BiSbTe$_{4}$ [C2/m] | DFT-r2SCAN | density of states within about 0.2 eV of the Fermi energy: 0.505 states/eV per atom
ReSTe [R3m] | r2SCAN+D3(BJ) | density of states within about 0.2 eV of the Fermi energy: 0.748 states/eV per atom | ⟨v$_{F}$⟩: 3.126 10⁵ m/s
Cr$_{3}$Ga [Pm$\bar{3}$n] | DFT-PBE | density of states within about 0.2 eV of the Fermi energy: 0.663 states/eV per atom
Fe$_{2}$CoPd$_{2}$Ni [Amm2], +3% axial strain along [010] at fixed cross-section | DFT-PBEsol | density of states within about 0.2 eV of the Fermi energy: 0.863 states/eV per atom | spin polarization near the Fermi level: -65.27 % | largest atomic spin magnetic moment: 3.026 μ_B
CuGaS$_{2}$ [R$\bar{3}$m], biaxially strained by +3% in the (0001) plane | revTPSS | density of states within about 0.2 eV of the Fermi energy: 0.337 states/eV per atom | ⟨v$_{F}$⟩: 3.953 10⁵ m/s
CoPtAl$_{2}$ [P4/mmm], biaxially strained by +2% in the (001) plane | DFT-r2SCAN | density of states within about 0.2 eV of the Fermi energy: 0.283 states/eV per atom | ⟨v$_{F}$⟩: 8.059 10⁵ m/s | spin polarization near the Fermi level: 25.64 % | largest atomic spin magnetic moment: 1.011 μ_B
CoCu [P$\bar{6}$m2], biaxially strained by -0.8% in the (10$\bar{1}$0) plane | WC | density of states within about 0.2 eV of the Fermi energy: 1.032 states/eV per atom | ⟨v$_{F}$⟩: 3.140 10⁵ m/s | spin polarization near the Fermi level: -65.99 % | largest atomic spin magnetic moment: 1.621 μ_B
Hg$_{2}$GaAlO$_{4}$ [P$\bar{3}$m1] | WC (remark: doubtful) | density of states within about 0.2 eV of the Fermi energy: 0.466 states/eV per atom
NaSrNbBiO$_{6}$ [F$\bar{4}$3m] | DFT-r2SCAN | density of states within about 0.2 eV of the Fermi energy: 0.166 states/eV per atom
HfMoN$_{2}$ [Pnnm], uniaxial strain ∥ [010]: -0.5% | DFT-PBEsol | density of states within about 0.2 eV of the Fermi energy: 0.434 states/eV per atom | E$_{strain}$: 0.606 meV/atom | uniaxial normal stress (compression negative): -3.153 GPa
TaMoS$_{4}$ [Cm], +1.5% biaxial strain in (100), no Poisson relaxation | PBE+D3(BJ) | density of states within about 0.2 eV of the Fermi energy: 0.433 states/eV per atom | E$_{strain}$: 6.258 meV/atom | mean in-plane stress σ$_{∥}$ (positive = tensile): 3.808 GPa
GaBAsSb [R3m], at 1 GPa | DFT-r2SCAN | density of states within about 0.2 eV of the Fermi energy: 0.341 states/eV per atom | ⟨v$_{F}$⟩: 9.326 10⁵ m/s
TiMoS$_{2}$Se$_{2}$ [P3m1], biaxially strained by +4.5% in the (0001) plane | r2SCAN+rVV10 (remark: doubtful) | density of states within about 0.2 eV of the Fermi energy: 0.223 states/eV per atom
VMoSe$_{2}$ [P$\bar{3}$m1] | DFT-PBE (remark: doubtful) | density of states within about 0.2 eV of the Fermi energy: 0.925 states/eV per atom | ⟨v$_{F}$⟩: 3.707 10⁵ m/s
MnFe [Pm$\bar{3}$m] | DFT-r2SCAN | density of states within about 0.2 eV of the Fermi energy: 0.837 states/eV per atom | ⟨v$_{F}$⟩: 3.257 10⁵ m/s | spin polarization near the Fermi level: 91.09 % | arithmetic mean of the Voigt and Reuss shear moduli: 45.90 GPa | Hill-averaged Young's modulus: 122.9 GPa | elastic constant C$_{11}$: 190.6 GPa
SnSi$_{2}$ [Imma], [100], [001] shear strain component = +4.5% | DFT-PBEsol | density of states within about 0.2 eV of the Fermi energy: 0.137 states/eV per atom | E$_{strain}$: 7.658 meV/atom | shear stress τ: 2.184 GPa
ZrSe2 [Fm-3m] | DFT-PBE (remark: doubtful) | density of states within about 0.2 eV of the Fermi energy: 0.471 states/eV per atom
IrSi [F$\bar{4}$3m], at 12 GPa | PBE+SOC | density of states within about 0.2 eV of the Fermi energy: 0.383 states/eV per atom | ⟨v$_{F}$⟩: 7.924 10⁵ m/s
NbPtS4 [P2/m] | DFT-r2SCAN | density of states within about 0.2 eV of the Fermi energy: 0.598 states/eV per atom
dhcp Al | DFT-r2SCAN | density of states within about 0.2 eV of the Fermi energy: 0.371 states/eV per atom
SrBaPb$_{2}$S$_{6}$ [I$\bar{4}$2m], at 1 GPa | DFT-r2SCAN (remark: doubtful) | density of states within about 0.2 eV of the Fermi energy: 0.051 states/eV per atom
MoReS2Se2, sheet, +1.5% uniaxial strain in its plane, at right angles to a shortest lattice vector | WC | density of states within about 0.2 eV of the Fermi energy: 0.461 states/eV per atom
NiO, two-dimensional (2D) nanosheet, isotropic in-plane strain of -1.5% | DFT (LDA) | density of states within about 0.2 eV of the Fermi energy: 1.107 states/eV per atom | largest atomic spin magnetic moment: 0.001 μ_B | spin polarization near the Fermi level: -23.36 %
MoRh9 [P-6m2] | DFT-r2SCAN | density of states within about 0.2 eV of the Fermi energy: 1.410 states/eV per atom
Sc$_{3}$Al [P6$_{3}$/mmc] | DFT (LDA) | density of states within about 0.2 eV of the Fermi energy: 1.595 states/eV per atom
β-Sn, biaxially strained by +1% in the (001) plane | DFT-PBEsol | density of states within about 0.2 eV of the Fermi energy: 0.477 states/eV per atom | ⟨v$_{F}$⟩: 12.80 10⁵ m/s | E$_{strain}$: 1.934 meV/atom | mean in-plane stress σ$_{∥}$ (positive = tensile): 1.114 GPa
rocksalt InN [Fm$\bar{3}$m] | PBEsol+SOC | density of states within about 0.2 eV of the Fermi energy: 0.083 states/eV per atom
IrO$_{2}$ [P4$_{2}$/mnm] | DFT (LDA) | density of states within about 0.2 eV of the Fermi energy: 0.507 states/eV per atom
Cu$_{4}$Al$_{3}$ [C2/m], biaxially strained by +1% in the (001) plane | DFT-PBEsol | density of states within about 0.2 eV of the Fermi energy: 0.264 states/eV per atom | E$_{strain}$: 0.890 meV/atom | mean in-plane stress σ$_{∥}$ (positive = tensile): 1.248 GPa
delta′-NbN [P6$_{3}$/mmc], at 20 GPa | vdW-DF-cx | density of states within about 0.2 eV of the Fermi energy: 0.187 states/eV per atom | ⟨v$_{F}$⟩: 4.981 10⁵ m/s
Pd$_{3}$GaBiS$_{2}$ [R$\bar{3}$m] | DFT-PBE | density of states within about 0.2 eV of the Fermi energy: 0.426 states/eV per atom
TiSnTe4 [P2/m] | optB88-vdW | density of states within about 0.2 eV of the Fermi energy: 0.575 states/eV per atom | arithmetic mean of the Voigt and Reuss shear moduli: 11.37 GPa | Hill-averaged Young's modulus: 30.16 GPa | ν (Hill average): 0.326